zinc metagermanate ilmenite, +0.5% biaxial strain in the (10-10) plane
functional: rigid-ion Morse (force field)
energy relative to the unstrained cell: 0.531 meV/atom
mean in-plane stress, positive in tension: 1.758 GPa

Cu5 Ni1 (C2/m), -2.25% biaxial strain in the (001) plane, other dimensions held
functional: PET-OMat-S (machine-learned potential)
energy relative to the unstrained cell: 14.43 meV/atom
mean in-plane stress, positive in tension: -9.551 GPa